Task: estimate the DFT-r2SCAN result for the 189Os Mössbauer spectrum of Ti₅Os₂ (space group R3̄m).
Answer: Os quadrupole coupling constant -0.65 mm/s, osmium electric field gradient (Vzz) -0.91 ×10²¹ V/m² and Os-site field-gradient asymmetry parameter 0.00

Q: What does r²SCAN+rVV10 and r²SCAN give for Mg2CdZnSe4 (space group I-42m)?
A: The m* (hole polaron) is 1.3 m_e.

Task: estimate the r²SCAN+SOC result for K₂CrAs₂ (space group Ibam).
Answer: magnetocrystalline anisotropy K 0.029 MJ/m³ and E_MAE 0.027 meV per magnetic atom

Task: estimate the r²SCAN+rVV10 result for zinc thioaluminate (100) [Fd3̄m] covered by zirconium carbide (100) [Fm3̄m].
Answer: shortest interatomic distance across the interface 1.95 Å and dipole-induced potential shift at the interface -0.76 eV

Task: estimate the DFT-r2SCAN result for Ca₂Pt₂Zn₁₅ (space group R3̄m).
Answer: platinum electric field gradient (Vzz) 3.29 ×10²¹ V/m² and Pt-site field-gradient asymmetry parameter 0.00

Task: estimate the r²SCAN+rVV10 result for CuPt-ordered In₀.₅Ga₀.₅As (space group R3m).
Answer: one-dimensional rms displacement of In atoms at 0 K 0.042 Å, one-dimensional rms displacement of Ga atoms at 0 K 0.045 Å and one-dimensional rms displacement of As atoms at 0 K 0.042 Å

Q: What does DFT-r2SCAN give for BaAlF₆ (space group R3̄m)?
A: The CIELAB a* is 8, the yellowness (b*) is -11 and the CIELAB chroma is 14.

Task: estimate the DFT-r2SCAN result for the 193Ir Mössbauer spectrum of Rh₃IrGe₄ (space group Pm).
Answer: quadrupole splitting ΔEQ of Ir 3.36 mm/s, iridium electric field gradient (Vzz) 21.8 ×10²¹ V/m² and Ir-site field-gradient asymmetry parameter 0.07

Task: estimate the r²SCAN with HSE06 band edges result for a Mn-for-W substitution in WSb₂O₆ (space group P1̄) (most favourable growth environment for this defect, position 2i, (x, y, z) = (0.23, 0.27, 0.01)) (remark: further charges may be stable).
Answer: ΔHf (EF = E_VBM + Eg/2) 2.74 eV

Q: What does DFT-r2SCAN give for ThWO₄(TeO₃) (space group P2₁/c)?
A: The one-dimensional rms displacement of Th atoms at 0 K is 0.029 Å, the one-dimensional rms displacement of W atoms at 0 K is 0.029 Å, the one-dimensional rms displacement of Te atoms at 0 K is 0.033 Å and the one-dimensional rms displacement of O atoms at 0 K is 0.059 Å.

Task: estimate the r²SCAN+SOC result for Hf2Fe5GaB2 (space group Pbam).
Answer: magnetocrystalline anisotropy K 0.93 MJ/m³ and E_MAE 0.14 meV per magnetic atom

Task: estimate the r²SCAN with HSE06 band edges result for a Sm-for-Mg substitution in ordered inverse spinel MgGa₂O₄ (space group P4₁22) (under the most favorable growth conditions for the defect) (remark: further charges may be stable).
Answer: ΔHf (EF = E_VBM + Eg/2) 1.58 eV

Q: What does r²SCAN+SOC give for Zr₂NiP₂ (space group P6₃/mmc) (remark: The undoped crystal's own electrons and holes change the coefficient by 10 μV/K or more up to 10²¹ per cm³ at 300 K, up to 10²¹ at 600 K and up to 10²¹ at 900 K, and the second set's often at heavier doping and lower temperature too. Those values, of which some even have their sign reversed, hang on the overlap, and on giving electrons and holes the same relaxation time. r2SCAN can close a real gap. HSE06 gives these bands no gap)?
A: The intrinsic Seebeck coefficient at 300 K with DOS scattering is -16 uV/K.

Q: What does DFT-r2SCAN give for NaLa2(CO3)3F (space group P-6m2) (at 300 K)?
A: The % of heat-carrying phonon scattering from 4ph processes is 15 and the off-diagonal contribution to lattice thermal conductivity in percent is 12.

Q: What does r²SCAN+U+rVV10 give for Cu₂NiBr₈ (space group P1̄)?
A: The computed bandgap energy is 0.6 eV.

Task: estimate the DFT-r2SCAN result for IrCuGe4 (space group I4/mcm).
Answer: Ge-site field-gradient asymmetry parameter 0.21

Task: estimate the DFT-r2SCAN result for BaIrIn2 (space group Cmcm).
Answer: iridium electric field gradient (Vzz) 21.0 ×10²¹ V/m² and Ir-site field-gradient asymmetry parameter 0.22

Q: What does DFT-r2SCAN give for CsReF₆ (space group R3̄)?
A: The one-dimensional rms displacement of Cs atoms at 298 K is 0.178 Å, the one-dimensional rms displacement of Re atoms at 298 K is 0.155 Å and the one-dimensional rms displacement of F atoms at 298 K is 0.214 Å.

Task: estimate the DFT-HSE06 result for an In self-interstitial in BiInTe₂ (space group R3m) (remark: further charges may be stable; The perfect crystal gains by a distortion that a defect or a carrier set off in another calculation, so it is probably unstable at 0 K, and these numbers are for the undistorted form).
Answer: (+/−) thermodynamic transition level above the valence band edge 0.09 eV and (+/−) thermodynamic transition level below the conduction band edge 0.06 eV

Q: What does r²SCAN+rVV10 give for MgCu₂(111) [Fd3̄m] covered by AuSn(0001) [P6₃/mmc] (remark: the work of separation and contact potential missed their lab checks)?
A: The work of separation W_sep is 2.15 J/m² and the work function difference (AuSn minus MgCu₂) is -0.51 eV.

Q: What does DFT-r2SCAN give for Mg₂IrCu (space group P4/mmm)?
A: The iridium electric field gradient (Vzz) is -15.9 ×10²¹ V/m² and the Ir-site field-gradient asymmetry parameter is 0.00.

Task: estimate the DFT-r2SCAN result for the 189Os Mössbauer spectrum of Na₄LiOsO₆ (space group C2/m).
Answer: Os quadrupole coupling constant 7.03 mm/s, osmium electric field gradient (Vzz) 9.87 ×10²¹ V/m² and Os-site field-gradient asymmetry parameter 0.57

Task: estimate the r²SCAN+rVV10 result for SrAu2Br8 (space group I422).
Answer: Au quadrupolar coupling constant CQ (absolute value) 12.6 MHz and highest NQR transition frequency for Au 6.29 MHz

Task: estimate the r²SCAN+rVV10 with HSE06 band edges result for the Ba₂ZrO₄(001) [I4/mmm]/yttrium pyrogermanate (001) [P4₃2₁2] interface.
Answer: Ev(Ba₂ZrO₄) - Ev(Y₂Ge₂O₇) 0.83 eV and Ec(Ba₂ZrO₄) - Ec(Y₂Ge₂O₇) -0.39 eV